Q: What does r2SCAN+rVV10 give for zb-AlN:In,Y with In on 4.17% and Y on 4.17% of cation sites (zero external stress, random alloy modelled by one Al44In2Y2N48 SQS)?
A: The effective coordination number of Al is 4.0, the average bond distance of Al to its bonded neighbors is 1.898 Å, the effective coordination number of Y is 4.0, the average bond distance of Y to its bonded neighbors is 2.185 Å, the effective coordination number of In is 4.0 and the average bond distance of In to its bonded neighbors is 2.113 Å.

Q: What does r2SCAN+rVV10 give for zinc blende Al0.67Sc0.33N with Mg on 4.17% of the cation sites and Hf on 4.17% of the cation sites (stress-free, one quasi-random Al28Sc16Hf2Mg2N48 cell)?
A: The effective coordination number of Al is 4.0, the average bond distance of Al to its bonded neighbors is 1.915 Å, the effective coordination number of Sc is 4.0, the average bond distance of Sc to its bonded neighbors is 2.075 Å, the effective coordination number of Mg is 4.0 and the average bond distance of Mg to its bonded neighbors is 2.072 Å.